First-principles data

1. Nb4 Ta3 W4 (C2/m, no. 12): DFT (r2SCAN) spectral extent of optical hyperbolicity 0.00 eV, absorptive part ε2 of the interband dielectric function averaged from 800 to 2500 nm 28
2. Al2 Pt1 Y1 (Cmcm, no. 63): DFT (r2SCAN) spectral extent of optical hyperbolicity 0.00 eV, absorptive part ε2 of the interband dielectric function averaged from 800 to 2500 nm 21
3. Au1 Hf1 N1 Zr2 (P4/mmm, no. 123): DFT (r2SCAN) spectral extent of optical hyperbolicity 0.00 eV, absorptive part ε2 of the interband dielectric function averaged from 800 to 2500 nm 19
4. Ag1 Al2 Au2 Sc1 (P-3m1, no. 164): DFT (r2SCAN) spectral extent of optical hyperbolicity 0.00 eV, absorptive part ε2 of the interband dielectric function averaged from 800 to 2500 nm 39